First-principles data

Compound & Symmetry & System & Theory & Remark & ²⁹Si Fermi contact term [MHz] & Anisotropic ²⁹Si hyperfine constant b (A∥ = a + 2b) [MHz] \\
\hline
diamond cubic Si & Fd-3m & Ga on Si's site next to Pt on Si's site, charge 0, spin 1/2, about Cs symmetry, nucleus: Si with 4 Si at 2.35 to 2.36 Å, 3.95 Å from the atom with the most spin, mean of 2 alike & DD-PBE0 on HSE06 geometries & the isotropic part lacks core polarization & -22.7 & -4.57 \\
3C-silicon carbide & No. 216 & substitutional silver on the silicon site, 3C polytype, charge 0, spin 3/2, about Td symmetry, nucleus: Si with 4 C at 1.88 to 1.89 Å, 6.18 Å from the atom with the most spin, mean of 12 alike & r2SCAN on HSE06 geometries & the isotropic part lacks core polarization & -0.85 & -0.36 \\
beta-silicon nitride & - & pair made of substitutional aluminum on the silicon site and substitutional aluminum on the silicon site, charge -1, spin 1/2, about Cs symmetry, nucleus: Si with 4 N at 1.72 to 1.73 Å, 1.73 Å from the atom with the most spin & r2SCAN on HSE06 geometries & the isotropic part lacks core polarization & 29.5 & 0.36 \\